First-principles data

When LaGaTeO₆ in P312 is calculated with r²SCAN, the shear modulus is 60 GPa and the Young's modulus is 158 GPa.